Simulation summary

[r2SCAN meta-GGA] ZrYAs in I4/mmm, tetragonal: ħω_p = 3.57 eV, √⟨v_F²⟩ = 3.69 ×10⁵ m/s, ρ0 × λ = 16.7 ×10⁻¹⁶ Ω m², ħω_p,min = 2.31 eV, ħω_p (max) = 4.05 eV, resistivity–mean free path product along the best axis = 13.4 ×10⁻¹⁶ Ω m²
[r²SCAN+rVV10] Bi2PtCs5 in R-3m, rhombohedral: ħω_p = 0.42 eV, √⟨v_F²⟩ = 0.89 ×10⁵ m/s, ρ0 × λ = 255 ×10⁻¹⁶ Ω m², ħω_p,min = 0.28 eV, ħω_p (max) = 0.48 eV, resistivity–mean free path product along the best axis = 204 ×10⁻¹⁶ Ω m²